Calculated properties

According to r2SCAN+U+rVV10, a (011)-oriented surface of copper chromate (CuCrO4) (space group Cmcm) has a γ_surf of 0.73 J/m².

At the r2SCAN+rVV10 level, Zr5TlB8Bi (space group P3m1) shows a crystallographic density Dx of 7.94 g cm⁻³, a decomposition energy (negative if stable) of 55 meV per atom, a cohesive energy Ec of 6.56 eV per atom and a density of states at the Fermi level of 0.22 per eV per atom.

According to r²SCAN, NaTi12B6N6S6 (space group P-62m) has a crystallographic density Dx of 4.03 g cm⁻³, a decomposition energy (negative if stable) of 91 meV per atom, a cohesive energy Ec of 6.04 eV per atom and a density of states at the Fermi level of 0.23 per eV per atom.

According to r2SCANh, SrBi12Sc10ZrO36 (space group P1) has a heat of formation of -2.50 eV per atom.